WC predicts that CaNiGa6 (P4/mmm) has an average DOS within approximately ±0.2 eV of the Fermi level of 0.281 states/eV per atom.
vdW-DF2 gives rutile-type PdF2 (starting from orthorhombic Pnnm) an average DOS within approximately ±0.2 eV of the Fermi level of 0.923 states/eV per atom and a total energy with respect to the rutile-type structure of 0.020 meV/atom.
WC gives SnSeTe (C2/m) (remark: doubtful: the average over energy may be far from the value at the Fermi level itself, and can even change the other way) an average DOS within approximately ±0.2 eV of the Fermi level of 0.443 states/eV per atom.
DFT-LDA predicts that Li3SbS4 (I4/mmm) (remark: doubtful: the average over energy may be far from the value at the Fermi level itself, and can even change the other way) has an average DOS within approximately ±0.2 eV of the Fermi level of 0.540 states/eV per atom.
r²SCAN predicts that MgPd6Al (P4/mmm) has an average DOS within approximately ±0.2 eV of the Fermi level of 0.885 states/eV per atom, a Hill shear modulus of 40.32 GPa, a polycrystalline Young's modulus (Hill) of 111.5 GPa, a C11 of 177.7 GPa, a C12 of 145.5 GPa and a C13 of 150.6 GPa.
PBEsol+SOC predicts that MnIr2Zn (Fm-3m) (remark: not the ground state) has an average DOS within approximately ±0.2 eV of the Fermi level of 0.666 states/eV per atom, a maximum site-projected spin moment of 2.890 Bohr magnetons and a maximum absolute site-resolved orbital moment m_orb of 0.137 Bohr magnetons.
DFT-LDA gives Mo8Ir (I4/mmm) an average DOS within approximately ±0.2 eV of the Fermi level of 1.023 states/eV per atom.
HSE gives CoAu2CuSn4 (P3m1) an average DOS within approximately ±0.2 eV of the Fermi level of 0.336 states/eV per atom.
TASK gives HfTa2S2Se4 (P3m1) an average DOS within approximately ±0.2 eV of the Fermi level of 0.529 states/eV per atom.
r²SCAN gives IrNi3Cu3 (I4mm) an average DOS within approximately ±0.2 eV of the Fermi level of 0.887 states/eV per atom, a spin polarization ratio near the Fermi energy of -40.49 % and a maximum site-projected spin moment of 0.751 Bohr magnetons.
GGA-PBEsol gives Au2Ag2Ga (P4/mbm) an average DOS within approximately ±0.2 eV of the Fermi level of 0.320 states/eV per atom and a relative total energy (C2/c phase taken as zero) of 82.21 meV/atom.
r²SCAN predicts that Fe2Pd2Ni3 (C2/m) (biaxially strained by -0.8% in the (001) plane) has an average DOS within approximately ±0.2 eV of the Fermi level of 0.817 states/eV per atom, a spin polarization ratio near the Fermi energy of -69.18 % and a maximum site-projected spin moment of 3.098 Bohr magnetons.
WC predicts that HoMg2 (Fd-3m) has an average DOS within approximately ±0.2 eV of the Fermi level of 6.353 states/eV per atom, a spin polarization ratio near the Fermi energy of -88.89 % and a maximum site-projected spin moment of 3.481 Bohr magnetons.
HSE gives NbPt2Al (Fm-3m) an average DOS within approximately ±0.2 eV of the Fermi level of 0.475 states/eV per atom and a Fermi velocity averaged over the Fermi surface of 6.076 10⁵ m/s.
TASK predicts that AgCu2LaBi2 (P-3m1) has an average DOS within approximately ±0.2 eV of the Fermi level of 0.037 states/eV per atom.
EV93 predicts that TiPd (P4/mmm) has an average DOS within approximately ±0.2 eV of the Fermi level of 1.341 states/eV per atom and a Fermi velocity averaged over the Fermi surface of 3.488 10⁵ m/s.
GGA-PBEsol predicts that Au5Ag4 (I4/mmm) has an average DOS within approximately ±0.2 eV of the Fermi level of 0.263 states/eV per atom.
HSE06+D3(BJ) gives Hf2TiTe6 (C2/m) an average DOS within approximately ±0.2 eV of the Fermi level of 0.138 states/eV per atom.
LDA+SOC gives TiMnAs (P-62m) (++− spin pattern) (remark: doubtful: the average over energy may be far from the value at the Fermi level itself, and can even change the other way) an average DOS within approximately ±0.2 eV of the Fermi level of 0.657 states/eV per atom.
DFT-LDA predicts that TaIr3Al2 (P4/mmm) (P = 5 GPa) has an average DOS within approximately ±0.2 eV of the Fermi level of 0.253 states/eV per atom.
GGA-PBEsol gives ordered TiSi0.5Ge0.5 (C2/m) (biaxially strained by +1% in the (100) plane) an average DOS within approximately ±0.2 eV of the Fermi level of 0.537 states/eV per atom, an E_strain of 1.259 meV/atom and an average in-plane stress (tensile positive) of 1.402 GPa.
r²SCAN predicts that Au2CuSn4 (C2/m) (P = 1 GPa) has an average DOS within approximately ±0.2 eV of the Fermi level of 0.315 states/eV per atom.
DFT-LDA gives Co2NiIn (P4/mmm) an average DOS within approximately ±0.2 eV of the Fermi level of 1.447 states/eV per atom, a Fermi velocity averaged over the Fermi surface of 1.706 10⁵ m/s, a spin polarization ratio near the Fermi energy of -75.80 % and a maximum site-projected spin moment of 1.278 Bohr magnetons.
r²SCAN gives UCoAs2 (P4/nmm) an average DOS within approximately ±0.2 eV of the Fermi level of 0.863 states/eV per atom, a spin polarization ratio near the Fermi energy of 62.67 % and a maximum site-projected spin moment of 1.642 Bohr magnetons.